Calculated properties

(11-20)-oriented KO3Cl phase II surface, 17.1 Å film / optB86b-vdW (remark: doubtful: it includes the strain energy of another functional's geometry) / surface energy σ 0.28 J m⁻²
(1 0 0)-oriented tetragonal lanthanum oxychloride surface [P4/nmm, tetragonal], 6.2 Å film / r2SCAN / surface energy σ 0.84 J m⁻²
(0 1 0)-oriented InGaAlP3 surface [Cm, monoclinic], 7.9 Å film / PBEsol / surface energy σ 0.82 J m⁻²
Fe2CoNi [P4/mmm], (110) surface, 6.8 Å film / WC (remark: doubtful: it includes the strain energy of another functional's geometry) / surface energy σ 2.74 J m⁻²
(1 0 0)-oriented ordered CdS0.5Se0.5 surface [P4/nmm, tetragonal], 6.0 Å film / r2SCAN / surface energy σ 0.78 J m⁻²
(0 0 1)-oriented C2/c ferrous metasilicate clinopyroxene surface, 5.0 Å film / PBE / surface energy σ 0.84 J m⁻²
(1 0 0)-oriented ordered K0.8Na0.2Cl surface [C2/m, monoclinic], 6.4 Å film / LDA / surface energy σ 0.62 J m⁻²
(11-20)-oriented In3P2Sb surface [P3m1, trigonal], 8.7 Å film / LDA (remark: doubtful: it includes the strain energy of another functional's geometry) / surface energy σ 0.58 J m⁻²
ZnSe (zinc selenide), (1 1 0) surface, 8.0 Å film / r2SCAN / surface energy σ 0.42 J m⁻²; vs experiment: surface energy 0.6 J/m² ((110) face, fracture energy, fracture experiments)
Cu3SbSe4 [I-42m], (100) surface, 14.1 Å film / PET-OMat-S (machine-learned potential) (remark: doubtful: the cell's symmetry or starting geometry may have kept it from a lower structure) / surface energy σ 0.68 J m⁻²
(1 0 0)-oriented Pd2InSb surface [Pmma, orthorhombic], 10.5 Å film / PBE / surface energy σ 0.49 J m⁻²
(0 1 0)-oriented PdNiSi2 surface [Pmc21, orthorhombic], 5.8 Å film / PBEsol / surface energy σ 2.02 J m⁻²
(0001)-oriented ReRu3 surface [P63/mmc, hexagonal], 8.7 Å film / PBEsol (remark: doubtful: it includes the strain energy of another functional's geometry) / surface energy σ 3.15 J m⁻²
AlNbN2 [R-3m], (11-20) surface, 7.2 Å film / LDA / surface energy σ 3.25 J m⁻²
(11-20)-oriented IrCo surface [R-3m, rhombohedral], 9.2 Å film / LDA / surface energy σ 3.29 J m⁻²
(1 0 0)-oriented ScCu3 surface [I4/mmm, tetragonal], 7.9 Å film / PBEsol (remark: doubtful: it includes the strain energy of another functional's geometry) / surface energy σ 1.56 J m⁻²
wurtzite MgO [P63mc], (10-10) surface, 11.4 Å film / SevenNet-0 (machine-learned potential) / surface energy σ 1.27 J m⁻²; vs experiment: MgO (Fm-3m): mean surface energy 1 J/m² (298 K, in vacuum)
(10-11)-oriented CaZn2Sb2 surface [P-3m1, trigonal], 10.4 Å film / r2SCAN (remark: doubtful: it includes the strain energy of another functional's geometry) / surface energy σ 0.36 J m⁻²
(0 1 0)-oriented Al3NPAs surface [Imm2, orthorhombic], 5.5 Å film / MACE-MPA-0 (machine-learned potential) / surface energy σ 0.81 J m⁻²
(0 1 0)-oriented Al4P2AsSb surface [Cm, monoclinic], 6.1 Å film / PBE / surface energy σ 0.71 J m⁻²
(11-20)-oriented RbLaO2 surface [R-3m, rhombohedral], 3.8 Å film / PBE / surface energy σ 0.52 J m⁻²
(11-20)-oriented Tl2TiF6 surface [P-3m1, trigonal], 8.8 Å film / PBEsol+U / surface energy σ 0.26 J m⁻²
AlSb [F-43m], (110) surface, 8.8 Å film / rVV10 / surface energy σ 0.68 J m⁻²
(11-20)-oriented ordered InP0.5Sb0.5 surface [R3m, rhombohedral], 6.6 Å film / MACE-MPA-0 (machine-learned potential) / surface energy σ 0.40 J m⁻²